{"formula": "A15 Nb3Si", "sg": "Pm-3n", "case": "+0.8% uniaxial strain along [001]", "xc": "MN15-L", "N(E) within ~0.2 eV of EF [states/eV per atom]": 1.260}
{"formula": "SrHgAs (strontium mercury arsenide)", "sg": "P-6m2", "xc": "DFT (PBEsol)", "N(E) within ~0.2 eV of EF [states/eV per atom]": 0.658, "mean carrier speed at the Fermi energy [10⁵ m/s]": 4.790}